| Formula | System | Method | Remark | Result |
|---|---|---|---|---|
| a-InZnO (In:Zn = 5:1) | O atom (bonded to 3 In at 2.09 to 2.10 Å), defect-free, quenched sample 3 | HSE06 on r2SCAN geometries | such values missed their lab check; a learned potential made the glass | quadrupole coupling C_Q of ¹⁷O 5.40 MHz |
| a-InGaO (In:Ga = 3:1) | O atom (bonded to 4 In at 2.09 to 2.34 Å), defect-free, quenched sample 6 | DFT (r2SCAN) | such values missed their lab check; a learned potential made the glass | quadrupole coupling C_Q of ¹⁷O 2.76 MHz; field-gradient asymmetry η 0.68 |
| amorphous In2O3 | O atom (bonded to 4 In at 2.17 to 2.30 Å), defect-free, quenched sample 5 | HSE06 on r2SCAN geometries | such values missed their lab check; a learned potential made the glass | quadrupole coupling C_Q of ¹⁷O 2.10 MHz |
| amorphous 1:1:4 indium-gallium-zinc oxide | O atom (bonded to 4 Zn; 3.51 Å from the defect) at an O vacancy holding one H (charge -1; as H on metal; the missing O was bonded to 1 In and 2 Zn; nearest metals Zn at 1.6 Å, Zn at 1.8 Å, In at 1.8 Å, In at 2.8 Å and Zn at 2.8 Å) | LAK on r2SCAN geometries | such values missed their lab check; a learned potential made the glass; metals trap two of the electrons, and in HSE06 such forms are almost never as stable as charge +1 | quadrupole coupling C_Q of ¹⁷O 0.88 MHz |
| a-InGaO (In:Ga = 2:1) | O atom (bonded to 2 In and 2 Ga; 3.04 Å from the defect) at interstitial H (charge +1; as a hydroxyl; nearest metals In at 2.4 Å, In at 2.4 Å, In at 2.7 Å, Ga at 2.7 Å and Ga at 2.9 Å) | DFT (r2SCAN) | such values missed their lab check; a learned potential made the glass; the sign means little, as η is near 1 | quadrupole coupling C_Q of ¹⁷O -2.41 MHz; field-gradient asymmetry η 0.98 |
| amorphous 2:1:3 indium-gallium-zinc oxide | O atom (bonded to 1 In and 3 Zn; 2.54 Å from the defect) at an O vacancy holding one H (charge +1; as H on metal; the missing O was bonded to 2 In and 2 Zn; nearest metals Zn at 1.8 Å, In at 2.0 Å, In at 2.5 Å, Zn at 2.7 Å and In at 3.5 Å) | HSE06 on r2SCAN geometries | such values missed their lab check; a learned potential made the glass | quadrupole coupling C_Q of ¹⁷O -1.32 MHz |
| amorphous In-Ga-Zn oxide (In:Ga:Zn = 4:2:3) | O atom (bonded to 2 Ga and 1 Zn; 2.67 Å from the defect) at an O vacancy with one H 2.8 Å away (charge -1; as H on metal; the missing O was bonded to 3 In; the metals nearest to the vacant site are In at 1.9 Å, In at 2.0 Å, In at 2.5 Å, In at 3.1 Å and In at 3.2 Å) | DFT (r2SCAN) | such values missed their lab check; a learned potential made the glass; metals trap two of the electrons, and in HSE06 such forms are almost never as stable as charge +1 | quadrupole coupling C_Q of ¹⁷O 5.55 MHz; field-gradient asymmetry η 0.84 |
| amorphous 1:3:6 indium-gallium-zinc oxide | O atom (bonded to 2 Ga and 2 Zn; to 1 Ga and 2 Zn without the defect; 2.69 Å from the defect) at an O vacancy (charge +2; the missing O was bonded to 1 Ga and 3 Zn; nearest metals Zn at 2.0 Å, Zn at 2.0 Å, Ga at 2.2 Å, Zn at 2.8 Å and Ga at 3.0 Å) | DFT (r2SCAN) | such values missed their lab check; a learned potential made the glass; includes a lasting rearrangement of the glass | quadrupole coupling C_Q of ¹⁷O 2.37 MHz; field-gradient asymmetry η 0.85 |
| a-InZnO (In:Zn = 2:1) | O atom (bonded to 3 In and 1 Zn at 2.00 to 2.28 Å), defect-free, quenched sample 6 | DFT (r2SCAN) | such values missed their lab check; a learned potential made the glass | quadrupole coupling C_Q of ¹⁷O 2.32 MHz; field-gradient asymmetry η 0.71 |
| amorphous 10:1:1 indium-gallium-zinc oxide | O atom (bonded to 3 In; 3.56 Å from the defect) at interstitial H (charge -1; as H on metal; nearest metals Zn at 1.9 Å, Ga at 2.0 Å, In at 2.1 Å, In at 3.1 Å and In at 3.1 Å) | HSE06 on r2SCAN geometries | such values missed their lab check; a learned potential made the glass; usually not the lowest form at this charge | quadrupole coupling C_Q of ¹⁷O 5.70 MHz |
| amorphous 1:3:2 indium-gallium-zinc oxide | O atom (bonded to 2 Ga and 1 Zn; 2.76 Å from the defect) at interstitial H (charge -1; as H on metal; nearest metals In at 1.9 Å, Ga at 1.9 Å, Zn at 2.0 Å, Ga at 3.1 Å and Ga at 3.3 Å) | HSE06 on r2SCAN geometries | such values missed their lab check; a learned potential made the glass; usually not the lowest form at this charge | quadrupole coupling C_Q of ¹⁷O 5.18 MHz |
| a-InGaO (In:Ga = 1:2) | O atom (bonded to 1 In and 2 Ga; 2.75 Å from the defect) at an O vacancy holding one H (charge +1; as H on metal; the missing O was bonded to 3 Ga; nearest metals Ga at 1.9 Å, Ga at 2.3 Å, Ga at 2.7 Å, Ga at 2.9 Å and Ga at 2.9 Å) | LAK on r2SCAN geometries | such values missed their lab check; a learned potential made the glass | quadrupole coupling C_Q of ¹⁷O 4.99 MHz |
| a-GaZnO (Ga:Zn = 2:1) | O atom (bonded to 2 Ga and 2 Zn; 2.87 Å from the defect) at an O vacancy (charge +2; the missing O was bonded to 3 Ga; nearest metals Ga at 2.3 Å, Ga at 2.4 Å, Ga at 2.7 Å, Zn at 2.9 Å and Ga at 3.1 Å) | LAK on r2SCAN geometries | such values missed their lab check; a learned potential made the glass; includes a lasting rearrangement of the glass | quadrupole coupling C_Q of ¹⁷O 2.55 MHz |
| a-GaZnO (Ga:Zn = 1:2) | O atom (bonded to 1 Ga and 3 Zn; 2.99 Å from the defect) at an O vacancy (charge 0; the missing O was bonded to 1 Ga and 3 Zn; nearest metals Zn at 1.5 Å, Ga at 1.7 Å, Zn at 2.2 Å, Zn at 2.2 Å and Zn at 3.3 Å) | DFT (r2SCAN) | such values missed their lab check; a learned potential made the glass; the sign means little, as η is near 1 | quadrupole coupling C_Q of ¹⁷O 1.62 MHz; field-gradient asymmetry η 0.96 |
| amorphous In-Ga-Zn oxide (In:Ga:Zn = 3:1:1) | O atom (bonded to 3 In; 2.97 Å from the defect) at an O vacancy holding one H (charge +1; as H on metal; the missing O was bonded to 1 In and 2 Ga; nearest metals Ga at 1.9 Å, Ga at 2.2 Å, In at 2.8 Å, In at 3.4 Å and In at 3.5 Å) | DFT (r2SCAN) | such values missed their lab check; a learned potential made the glass | quadrupole coupling C_Q of ¹⁷O 4.46 MHz; field-gradient asymmetry η 0.29 |
| a-InZnO (In:Zn = 1:5) | O atom (bonded to 1 In and 3 Zn at 1.98 to 2.17 Å), defect-free, quenched sample 3 | HSE06 on r2SCAN geometries | such values missed their lab check; a learned potential made the glass | quadrupole coupling C_Q of ¹⁷O 1.40 MHz |
| amorphous 2:1:1 indium-gallium-zinc oxide | O atom (bonded to 2 In and 1 Ga; 3.33 Å from the defect) at an O vacancy holding one H (charge -1; as H on metal; the missing O was bonded to 1 In, 1 Ga and 1 Zn; nearest metals Ga at 1.5 Å, In at 1.8 Å, Zn at 2.1 Å, In at 3.6 Å and In at 3.6 Å) | HSE06 on r2SCAN geometries | such values missed their lab check; a learned potential made the glass; it may ionize in a larger cell; metals trap two of the electrons, and in HSE06 such forms are almost never as stable as charge +1 | quadrupole coupling C_Q of ¹⁷O 4.52 MHz |
| amorphous In-Ga-Zn oxide (In:Ga:Zn = 1:2:1) | O atom (bonded to 2 In and 1 Ga; 3.70 Å from the defect) at interstitial H (charge -1; as H on metal; nearest metals Zn at 1.6 Å, Ga at 1.8 Å, Ga at 2.6 Å, Ga at 3.2 Å and In at 3.2 Å) | DFT (r2SCAN) | such values missed their lab check; a learned potential made the glass; usually not the lowest form at this charge; includes a lasting rearrangement of the glass | quadrupole coupling C_Q of ¹⁷O 5.14 MHz; field-gradient asymmetry η 0.55 |
| amorphous 5:1:6 indium-gallium-zinc oxide | O atom (bonded to 2 In and 1 Ga at 1.83 to 2.10 Å), defect-free, quenched sample 5 | HSE06 on r2SCAN geometries | such values missed their lab check; a learned potential made the glass | quadrupole coupling C_Q of ¹⁷O 4.79 MHz |
| amorphous Ga-Zn oxide (Ga:Zn = 1:1) | O atom (bonded to 1 Ga and 3 Zn; 3.94 Å from the defect) at interstitial H (charge -1; as a hydroxyl; nearest metals Ga at 2.4 Å, Zn at 2.5 Å, Zn at 2.5 Å, Ga at 2.8 Å and Ga at 3.0 Å) | HSE06 on r2SCAN geometries | such values missed their lab check; a learned potential made the glass; metals trap two of the electrons | quadrupole coupling C_Q of ¹⁷O -1.79 MHz |
| amorphous 3:2:1 indium-gallium-zinc oxide | O atom (bonded to 2 In and 1 Ga; 2.06 Å from the defect) at an O vacancy with one H 2.0 Å away (charge -1; as H on metal; the missing O was bonded to 3 In and 1 Ga; the metals nearest to the vacant site are Ga at 1.8 Å, In at 1.8 Å, In at 2.2 Å, In at 2.4 Å and Ga at 3.8 Å) | DFT (r2SCAN) | such values missed their lab check; a learned potential made the glass; it may ionize in a larger cell; metals trap two of the electrons, and in HSE06 such forms are almost never as stable as charge +1 | quadrupole coupling C_Q of ¹⁷O 6.36 MHz; field-gradient asymmetry η 0.29 |
| amorphous In-Zn oxide (In:Zn = 1:3) | O atom (bonded to 1 In and 3 Zn; 2.62 Å from the defect) at an O vacancy with one H 2.1 Å away (charge -1; as H on metal; the missing O was bonded to 2 In and 2 Zn; the metals nearest to the vacant site are Zn at 1.7 Å, In at 2.0 Å, Zn at 2.3 Å, In at 2.6 Å and Zn at 2.6 Å) | HSE06 on r2SCAN geometries | such values missed their lab check; a learned potential made the glass; it may ionize in a larger cell; metals trap two of the electrons, and in HSE06 such forms are almost never as stable as charge +1 | quadrupole coupling C_Q of ¹⁷O -1.53 MHz |
| amorphous 2:1:2 indium-gallium-zinc oxide | O atom (bonded to 2 In, 1 Ga and 1 Zn; 3.13 Å from the defect) at an O vacancy with one H 2.1 Å away (charge -1; as H on metal; the missing O was bonded to 3 In and 1 Zn; the metals nearest to the vacant site are Zn at 1.7 Å, In at 1.7 Å, In at 2.1 Å, In at 2.6 Å and Zn at 3.6 Å) | DFT (r2SCAN) | such values missed their lab check; a learned potential made the glass; it may ionize in a larger cell; metals trap two of the electrons, and in HSE06 such forms are almost never as stable as charge +1 | quadrupole coupling C_Q of ¹⁷O -3.45 MHz; field-gradient asymmetry η 0.45 |
| amorphous Ga2O3 (a-Ga2O3) | O atom (bonded to 3 Ga; 3.39 Å from the defect) at an O vacancy with one H 2.3 Å away (charge -1; as H on metal; the missing O was bonded to 3 Ga; the metals nearest to the vacant site are Ga at 1.0 Å, Ga at 1.7 Å, Ga at 3.0 Å, Ga at 3.5 Å and Ga at 3.6 Å) | LAK on r2SCAN geometries | such values missed their lab check; a learned potential made the glass; metals trap two of the electrons; includes a lasting rearrangement of the glass; the sign means little, as η is near 1 | quadrupole coupling C_Q of ¹⁷O 5.63 MHz |
| amorphous Ga-Zn oxide (Ga:Zn = 5:1) | O atom (bonded to 3 Ga at 1.86 to 1.99 Å), defect-free, quenched sample 5 | DFT (r2SCAN) | such values missed their lab check; a learned potential made the glass | quadrupole coupling C_Q of ¹⁷O 5.72 MHz; field-gradient asymmetry η 0.28 |
| amorphous 4:1:1 indium-gallium-zinc oxide | O atom (bonded to 3 In; 3.83 Å from the defect) at an O vacancy (charge +2; the missing O was bonded to 3 In; nearest metals In at 2.3 Å, In at 2.4 Å, In at 2.8 Å, In at 3.6 Å and In at 3.6 Å) | HSE06 on r2SCAN geometries | such values missed their lab check; a learned potential made the glass; includes a lasting rearrangement of the glass | quadrupole coupling C_Q of ¹⁷O 6.14 MHz |
| amorphous 1:4:1 indium-gallium-zinc oxide | O atom (bonded to 3 Ga at 1.85 to 2.16 Å), defect-free, quenched sample 5 | HSE06 on r2SCAN geometries | such values missed their lab check; a learned potential made the glass | quadrupole coupling C_Q of ¹⁷O -6.28 MHz |
| amorphous 2:3:1 indium-gallium-zinc oxide | O atom (bonded to 1 In and 2 Ga; 2.30 Å from the defect) at interstitial H (charge +1; as a hydroxyl; nearest metals Ga at 2.3 Å, Ga at 2.6 Å, In at 2.6 Å, In at 3.0 Å and Ga at 3.0 Å) | LAK on r2SCAN geometries | such values missed their lab check; a learned potential made the glass | quadrupole coupling C_Q of ¹⁷O 5.49 MHz |
| a-InGaO (In:Ga = 1:5) | O atom (bonded to 1 In and 2 Ga at 1.86 to 2.11 Å) (the lower in coupling of 2 such), defect-free, quenched sample 4 | DFT (r2SCAN) | such values missed their lab check; a learned potential made the glass | quadrupole coupling C_Q of ¹⁷O 4.06 MHz; field-gradient asymmetry η 0.52 |
| amorphous In-Zn oxide (In:Zn = 1:2) | O atom (bonded to 1 In and 3 Zn; 3.32 Å from the defect) at an O vacancy holding one H (charge -1; as H on metal; the missing O was bonded to 2 In and 2 Zn; nearest metals Zn at 1.9 Å, In at 1.9 Å, Zn at 2.4 Å, In at 2.6 Å and Zn at 3.0 Å) | HSE06 on r2SCAN geometries | such values missed their lab check; a learned potential made the glass; it may ionize in a larger cell; metals trap two of the electrons, and in HSE06 such forms are almost never as stable as charge +1 | quadrupole coupling C_Q of ¹⁷O 2.04 MHz |
| a-GaZnO (Ga:Zn = 1:5) | O atom (bonded to 4 Zn; 3.89 Å from the defect) at interstitial H (charge -1; as H on metal; nearest metals Zn at 1.6 Å, Zn at 1.7 Å, Zn at 3.1 Å, Zn at 3.5 Å and Ga at 3.5 Å) | LAK on r2SCAN geometries | such values missed their lab check; a learned potential made the glass; usually not the lowest form at this charge; includes a lasting rearrangement of the glass | quadrupole coupling C_Q of ¹⁷O -1.58 MHz |
| amorphous In-Ga-Zn oxide (In:Ga:Zn = 5:1:3) | O atom (bonded to 1 Ga and 3 Zn at 1.87 to 2.08 Å), defect-free, quenched sample 5 | DFT (r2SCAN) | such values missed their lab check; a learned potential made the glass | quadrupole coupling C_Q of ¹⁷O 2.88 MHz; field-gradient asymmetry η 0.52 |